r2SCAN+rVV10 gives BN4S4F3 in P21/c a net magnetization of 0.00 μB/atom.
r2SCAN predicts that the orthorhombic TiWB(150) surface in Cmcm, #63 has an E_vac − E_F of 4.76 eV.
r2SCAN predicts that hexagonal Ti₂SiB in P6₃/mmc, #194 has a volume per atom of 13.9 A^3/atom.
r2SCAN predicts that the cubic NdMg₂Ag(331) surface in Fm-3m, #225 has a surface energy per unit area of 0.85 J m⁻².
r2SCAN predicts that the orthorhombic Ag₃SbS₄(110) surface in Pmn2₁, #31 (remark: perhaps lowered by a distortion) has a surface energy per unit area of 0.16 J m⁻².
r2SCAN+U gives triclinic BiNiO(AsO₄) in P-1, #2 a calculated density of 6.71 g/cm^3 and an energy relative to competing phases of -12 meV/atom.
evGW0 predicts that Rb2MgCl4 in I4/mmm has a computed band gap of 8.58 eV.
the RPA on formation and cohesion (on r2SCAN's orbitals) predicts that monoclinic Ti₅TaC₃ in C2/m, #12 (remark: from hcp Ti) has an ACFDT-RPA formation energy of -0.67 eV atom⁻¹.
r2SCAN+rVV10 predicts that orthorhombic BaEr₂Te₄ in Pnma, #62 has a calculated density of 6.71 g/cm^3 and an energy relative to competing phases of -42 meV/atom.
r2SCAN+rVV10 gives monoclinic Cu₈Hg₄AuSi₃Te₈Se₈ in C2, #5 an enthalpy of formation of -0.18 eV atom⁻¹.
LDA predicts that hexagonal CdTi₃N₂ in P6₃/mmc, #194 has an enthalpy of formation of -1.55 eV atom⁻¹.
r2SCAN gives Ni2AuAl in P4/mmm an enthalpy of formation of -0.36 eV atom⁻¹.
r2SCAN+U predicts that orthorhombic KLi₂FeO₃ in Cmcm, #63 has a volume per atom of 12.1 A^3/atom.
rev-vdW-DF2 gives AgBi3 in Cmcm an enthalpy of formation of 0.10 eV atom⁻¹.
PBEsol predicts that orthorhombic BaRhSb₂ in Cmcm, #63 has a bulk modulus B_0 of 70 GPa.
HSE06 predicts that monoclinic Na₄HgO₃ in C2/c, #15 has a computed minimum direct band gap of 2.66 eV, a computed E_g (with SOC) of 2.66 eV, a calculated density of 4.40 g/cm^3 and an energy relative to competing phases of 39 meV/atom.